ZnPd$_{2}$CoSc$_{4}$ (R$\bar{3}$m, No. 166), (10$\bar{1}$0) surface, d$_{slab}$ = 6.6 Å
functional: AM05
remark: doubtful: it includes the strain energy of another functional's geometry
γ$_{surf}$: 1.72 J/m^2

thorium nitride iodide (ThNI), Br substitutional on I ($\mathrm{Br_{I}}$) in a sheet, 25% Br doping
functional: HISS+SOC
ionization energy: 6.77 eV

Pb$_{5}$SSe$_{2}$Te$_{2}$ (Immm, No. 71), (001) surface, d$_{slab}$ = 11.0 Å
functional: PBEsol
electron affinity: 4.12 eV

ZnCaSr$_{4}$ (P4/mmm, No. 123), (110) surface, d$_{slab}$ = 11.1 Å
functional: v2-sregTM
theoretical E$_{gap}$: 0.00 eV

MnMoV$_{2}$ (Fm$\bar{3}$m, No. 225)
functional: PET-OMat-S (machine-learned potential)
G$_{VRH}$: 84.08 GPa
VRH Young's modulus: 223.2 GPa
second-order elastic constant C$_{11}$: 379.9 GPa
second-order elastic constant C$_{12}$: 132.7 GPa
second-order elastic constant C$_{44}$: 64.67 GPa
Poisson's ratio (Hill): 0.327

LaAuZn2Ge (I4mm), (100) surface, 4.2 Å film
functional: PBEsol
density of states within about 0.2 eV of the Fermi energy: 0.755 states/eV per atom

Al2SbBi (I-42d), (110) surface, 4.4 Å film
functional: TASK
theoretical minimum direct band gap: 2.416 eV

RhIr$_{7}$ (Fm$\bar{3}$m, No. 225), neutral Rh vacancy defect ($\mathrm{Vac_{Rh}}$), supercell size: 32 atoms, chemical potential limit: Rh-rich
functional: PET-MAD-S 1.6 (machine-learned potential)
E$_{f}$: 1.96 eV

K2NaMnCl6 (I4/m), neutral K interstitial, 30-atom cell, from the pure elements
functional: LDA
remark: doubtful: it includes the strain energy of another functional's geometry
E$_{f}$: -2.23 eV

η-carbide Cr$_{3}$Nb$_{3}$C, Ti substitutional on Cr ($\mathrm{Ti_{Cr}}$) (6-fold site), on 1 of 12 sublattice sites
functional: MACE-MPA-0 (machine-learned potential)
substitution energy: 0.16 eV

VLiRb$_{2}$S$_{4}$ (Fddd, No. 70), (010) surface, d$_{slab}$ = 6.5 Å
functional: HSE06
theoretical minimum direct band gap: 2.847 eV

ZrLa$_{7}$ (Fm$\bar{3}$m, No. 225), Ca substitutional on La ($\mathrm{Ca_{La}}$) (next to 12 La), on 1 of 28 sublattice sites
functional: r2SCAN
density of states within about 0.4 eV of the Fermi energy: 1.464 states/eV per atom

Al$_{4}$InCuO$_{8}$ (F$\bar{4}$3m, No. 216), neutral Cu on the In site ($\mathrm{Cu_{In}}$), supercell size: 56 atoms, reference: pure elements
functional: SCAN+rVV10
remark: doubtful: it includes the strain energy of another functional's geometry
E$_{f}$: 1.09 eV

La5AgIn4 (P4/mmm)
functional: HSE06
remark: doubtful: it includes the strain energy of another functional's geometry
ΔE$_{f}$: -0.56 eV atom⁻¹

RuPt4Pd3 (I4/mmm), (100) surface, 9.7 Å film
functional: MACE-MPA-0 (machine-learned potential)
γ$_{surf}$: 1.98 J/m^2

BaMn2Bi2 (I4/mmm), (101) surface, 12.9 Å film
functional: PBEsol
remark: not the ground state
WF: 3.78 eV

TiZr$_{3}$Si$_{4}$O$_{16}$ (C2, No. 5)
functional: r2SCAN
average distance d$_{avg}$ from Zr to the 8 nearest atoms: 2.200 Å
average distance d$_{avg}$ from Ti to the 8 nearest atoms: 2.140 Å

BiCoLa$_{3}$ (I4/mcm, No. 140), (100) surface, d$_{slab}$ = 14.9 Å
functional: HSE06
density of states within about 0.2 eV of the Fermi energy: 0.576 states/eV per atom

LiInF3 (P-1)
functional: optB86b-vdW
theoretical E$_{gap}$: 3.49 eV

Pb$_{3}$Se$_{2}$Te (P$\bar{3}$m1, No. 164), neutral Te vacancy defect ($\mathrm{Vac_{Te}}$), supercell size: 24 atoms, reference: pure elements
functional: SevenNet-0 (machine-learned potential)
E$_{f}$: 1.25 eV

antifluorite Mg2Ge (Fm-3m), Sb substituting for Mg, 1 in 32
functional: mBEEF
theoretical max. energy gap near E$_{F}$: 0.353 eV
theoretical gap between the highest occupied and lowest unoccupied levels: 0.000 eV
experimental value: undoped Mg2Ge (CaF2 type, Fm-3m): band gap 0.57 eV (indirect, optical)

Al$_{3}$MnZr$_{3}$Si$_{2}$ (P$\bar{6}$2m, No. 189), neutral Zr vacancy defect ($\mathrm{Vac_{Zr}}$), 27-site supercell
functional: HISS
density of states within about 0.4 eV of the Fermi energy: 0.364 states/eV per atom
electron spin polarization in an energy window around E$_{F}$: -5.65 %
net spin magnetisation per cell: 7.362 μ_B
largest atomic spin magnetic moment: 3.773 μ_B

AlZnMg$_{6}$ (C2/m, No. 12), neutral interstitial Zn ($\mathrm{Zn_{i}}$), 32-site supercell
functional: PBEsol
density of states within about 0.4 eV of the Fermi energy: 0.385 states/eV per atom

NiCoFe$_{3}$Mn (P4mm, No. 99)
functional: MACE-MPA-0 (machine-learned potential)
volume per atom: 11.3 A^3/atom

Ti7Mn2 (C2/m)
functional: SevenNet-0 (machine-learned potential)
volume per atom: 15.4 A^3/atom

Zn$_{2}$GeSiN$_{4}$ (I$\bar{4}$, No. 82)
functional: HSE06
theoretical max. energy gap near E$_{F}$: 4.020 eV
theoretical gap between the highest occupied and lowest unoccupied levels: 4.020 eV

α-UO3 (P-3m1), (10-10) surface, 19.5 Å film
functional: r2SCAN
γ$_{surf}$: 0.73 J/m^2

Sr2MgAu4Ge3 (C222), Ga substituting for Ge (4-fold site), 1 in 9
functional: MACE-MPA-0 (machine-learned potential)
substitution energy: -0.14 eV

Ni$_{2}$YGe (P6$_{3}$/mmc, No. 194), (10$\bar{1}$0) surface, d$_{slab}$ = 7.0 Å
functional: r2SCAN
γ$_{surf}$: 1.98 J/m^2

Ga3Al4N7 (C2/m), neutral Ga vacancy (site 2 of 2), 42-atom cell
functional: DD-RSH-CAM
theoretical gap between the highest occupied and lowest unoccupied levels: 0.000 eV
net spin magnetisation per cell: 3 μ_B
largest atomic spin magnetic moment: 0.413 μ_B

HgCdBe$_{2}$Te$_{4}$ (I$\bar{4}$, No. 82), neutral Hg vacancy defect ($\mathrm{Vac_{Hg}}$), 40-site supercell
functional: PBEsol
theoretical max. energy gap near E$_{F}$: 1.359 eV
theoretical gap between the highest occupied and lowest unoccupied levels: 0.000 eV

TaInBaO$_{5}$ (C2/c, No. 15), (010) surface, d$_{slab}$ = 9.7 Å
functional: HSE12s
theoretical minimum direct band gap: 2.756 eV